A neutral S vacancy (site 1 of 4) in WMo3S4Se4 [P3m1] (36-atom cell) was studied in PBE+D3(BJ), where its mean outward shift of the defect site's first shell of neighbours equals -0.042 Å and its largest shift of a host atom equals 0.043 Å. Within LDA, a V$_{\mathrm{Ti}}^{0}$ center in trigonal Sr$_{3}$ZrTi$_{2}$O$_{9}$ [#164] (supercell size: 30 atoms) is found to have a mean outward shift of the defect site's first shell of neighbours of 0.058 Å and a largest shift of a host atom of 0.311 Å. A Hf$_{\mathrm{Ti}}^{0}$ center in monoclinic HfTiO$_{4}$ [#12] (supercell size: 36 atoms) was studied in PBEsol, where its mean outward shift of the defect site's first shell of neighbours equals 0.084 Å and its largest shift of a host atom equals 0.111 Å. A V$_{\mathrm{O}}^{0}$ center (site 2 of 12) in monoclinic Li$_{4}$Nb$_{3}$Mn$_{3}$Te$_{2}$O$_{16}$ [#8] (supercell size: 28 atoms) was studied in r2SCAN (remark: not the ground state), where its mean outward shift of the defect site's first shell of neighbours equals 0.083 Å and its largest shift of a host atom equals 0.360 Å. Within PBEsol, a V$_{\mathrm{Y}}^{0}$ center in rhombohedral YAl$_{3}$O$_{6}$ [#146] (supercell size: 40 atoms) is found to have a mean outward shift of the defect site's first shell of neighbours of 0.059 Å and a largest shift of a host atom of 0.183 Å. A V$_{\mathrm{Nb}}^{0}$ center in cubic TiNbRu$_{2}$ [#225] (supercell size: 32 atoms) was studied in PBEsol, where its mean outward shift of the defect site's first shell of neighbours equals -0.004 Å and its largest shift of a host atom equals 0.108 Å. A V$_{\mathrm{C}}^{0}$ center (site 2 of 4) in trigonal NbSi$_{3}$C$_{4}$ [#156] (supercell size: 32 atoms) was studied in r2SCAN, where its mean outward shift of the defect site's first shell of neighbours equals 0.006 Å and its largest shift of a host atom equals 0.371 Å. A V$_{\mathrm{Al}}^{0}$ center (site 2 of 2) in monoclinic GaAl$_{2}$BAs$_{4}$ [#8] (supercell size: 32 atoms) was studied in r2SCAN, where its mean outward shift of the defect site's first shell of neighbours equals -0.174 Å and its largest shift of a host atom equals 0.381 Å. Within PBE+D3(BJ), a Cu$_{\mathrm{Se}}^{0}$ center in Cu$_{3}$BiSe$_{2}$O$_{8}$Cl francisite (supercell size: 30 atoms) is found to have a mean outward shift of the defect site's first shell of neighbours of 0.220 Å and a largest shift of a host atom of 0.359 Å. Within PBE+D3(BJ), a V$_{\mathrm{Se}}^{0}$ center (site 2 of 6) in monoclinic Hf$_{3}$ZrSe$_{6}$Te$_{2}$ [#6] (supercell size: 24 atoms) is found to have a mean outward shift of the defect site's first shell of neighbours of 0.059 Å and a largest shift of a host atom of 0.117 Å. Within PBEsol, a Te$_{\mathrm{Zn}}^{0}$ center in trigonal MgHgZnTe$_{3}$ [#156] (supercell size: 24 atoms) is found to have a mean outward shift of the defect site's first shell of neighbours of 0.294 Å and a largest shift of a host atom of 0.376 Å. Within r2SCAN, a V$_{\mathrm{C}}^{0}$ center (site 2 of 3) in monoclinic Hf$_{3}$W$_{3}$C$_{5}$ [#8] (supercell size: 33 atoms) is found to have a mean outward shift of the defect site's first shell of neighbours of 0.033 Å and a largest shift of a host atom of 0.073 Å. Within PBE, a V$_{\mathrm{Si}}^{0}$ center (next to 2 Ge and 2 Si) in orthorhombic SiGe [#26] (supercell size: 24 atoms) is found to have a mean outward shift of the defect site's first shell of neighbours of -0.501 Å and a largest shift of a host atom of 1.800 Å. Within r²SCAN+D3(BJ), a V$_{\mathrm{Mo}}^{0}$ center (next to 6 Se) in hexagonal MoSSe [#187] (supercell size: 24 atoms) is found to have a mean outward shift of the defect site's first shell of neighbours of -0.067 Å and a largest shift of a host atom of 0.067 Å. A Ta$_{\mathrm{W}}^{0}$ center (site 1 of 2) in orthorhombic TaW$_{2}$MoSe$_{8}$ [#25] (supercell size: 24 atoms) was studied in PBE+D3(BJ), where its mean outward shift of the defect site's first shell of neighbours equals 0.029 Å and its largest shift of a host atom equals 0.056 Å. Within r2SCAN, a Pt$_{\mathrm{Zr}}^{0}$ center in rhombohedral ZrTiPt$_{2}$Sn$_{2}$ [#160] (supercell size: 24 atoms) is found to have a mean outward shift of the defect site's first shell of neighbours of 0.015 Å and a largest shift of a host atom of 0.045 Å.